r²SCAN+rVV10 gives Zn in an interstitial position (Zn_i) in wurtzite CdSe (No. 186) a Bader charge of the Zn atom in charge state 0 of 0.13 e.